PBEsol gives rhombohedral ordered Ga0.5Al0.5N (R3m) a calculated smallest direct gap of 2.642 eV.
PBEsol predicts that substitutional P on the O site (P_O) in layered alpha-LiAlO2 (-0.75% biaxial strain in the (0001) plane (cubic {111}), 1 in 14 substituted) has a substitution energy of 9.93 eV.
PBE gives N substituting for O in cubic Ag2O (Pn-3m) (1 in 8) (remark: doubtful) a substitution energy of 2.97 eV.
r2SCAN gives a (110)-oriented tetragonal SnSSe surface (I41md) (10.6 Å slab) an electron affinity of 5.19 eV.
PBE+D3(BJ) predicts that a neutral Zr vacancy (3-fold site) in Zr2S3Te (P3m1) (24-atom cell, from the pure elements) has a defect formation energy of 4.14 eV.
PBEsol predicts that substitutional Ta on the Ir site (Ta_Ir) in post-perovskite CaIrO3 (sublattice concentration 1/6) has a substitution energy of -6.76 eV.
LDA predicts that the (111) surface of L12 Ni3Pd (Pm-3m) (8.4 Å film) (remark: doubtful: it includes the strain energy of another functional's geometry) has a surface energy of 2.20 J/m².
MACE-MPA-0 (machine-learned potential) predicts that monoclinic In3AlGa2Zn3O12 (Cm) has an energy of formation of -1.93 eV per atom.